At the r2SCAN meta-GGA level, Mn replacing Zn in kesterite-type copper zinc tin sulphide (1 out of 4) shows a cell length a of 5.422 Å, a lattice parameter c of 10.86 Å, an average distance from the dopant site to its 4 nearest neighbors of 2.397 Å and a per-atom volume change ΔV/V_0 of 0.627 %.
According to r2SCAN meta-GGA, Ba₂AgCu [P2₁/m] has a DOS near E_F (about ±0.2 eV) of 0.740 states/eV per atom.
At the r2SCAN+SOC level, YScSb [P4/nmm] shows a DOS near E_F (about ±0.2 eV) of 0.812 states/eV per atom.
According to HSE06 hybrid DFT, the (112̄0) face of Cs₄HgP₂ [R3̄m] (15.3 Å thick film) has a calculated E_g^dir of 0.996 eV.
According to r2SCAN+SOC, a neutral missing Al atom in Y₄AlSe₂ [P2₁/m] (28-atom supercell, elemental reference states) (remark: doubtful: it includes the strain energy of another functional's geometry) has a defect formation energy of 1.83 eV.
At the r2SCAN meta-GGA level, Ta3Mn3Co3Al2Ga [Imm2] shows an average distance d_avg from Al to the 8 nearest atoms of 2.549 Å.
According to BEEF-vdW, the (001) face of CuZn₂P₂O₈ [P1̄] (18.4 Å thick film) has a magnetic moment of 0.08 Bohr magnetons per atom.
At the r2SCAN+rVV10 level, the (10-10) surface of Fe2Si [P-62m] (22.2 Å film) shows a magnetic moment of 1.47 Bohr magnetons per atom.
At the optPBE-vdW level, La₃Pd₂NiSn₃ [P6̄2m] shows a DOS near E_F (about ±0.2 eV) of 0.315 states/eV per atom.
At the r2SCAN meta-GGA level, the (010) surface of FeAs4 [C2/m] (11.2 Å film) shows a surface energy γ of 0.88 J/m².
At the HSE06 hybrid DFT level, CaWO4 [I41/a] shows a cell length a of 5.262 Å and a lattice parameter c of 11.40 Å. Experimentally, CaWO4 (I41/a) has a = 5.24, c = 11.35 Å (scheelite, powder, XRD).
According to PBEsol+U, Ta₂VO₆ [P3̄1m] (remark: doubtful) has a CBM effective mass of 1.43 m_e.
According to r2SCAN meta-GGA, Cd₂Nb₂O₇ (cadmium niobate) [C2/m] has an energy at which optical absorption first reaches 10 per micrometre of 4.033 eV, a reflectance at 589 nm of 12.43 %, a real part of the complex refractive index at 589 nm of 2.089, an optical extinction coefficient at a wavelength of 589 nm of 0.000, a real part of the complex refractive index at 193 nm of 2.172 and an optical extinction coefficient at a wavelength of 193 nm of 0.753.
According to rev-vdW-DF2, Ni replacing Pt (next to 10 Pt and 2 Sc) in ScPt₇ [Fm3̄m] (1 out of 28) has a DOS near E_F (about ±0.4 eV) of 0.984 states/eV per atom.
According to OFR2, a neutral La interstitial in La2Pd4Zn3In [P-4m2] (30-atom cell, from the pure elements) (remark: doubtful: it includes the strain energy of another functional's geometry) has a defect formation energy of 2.60 eV.
According to r2SCAN meta-GGA, SrAg₂Al₂ [I4/mmm] has a DOS near E_F (about ±0.2 eV) of 0.456 states/eV per atom.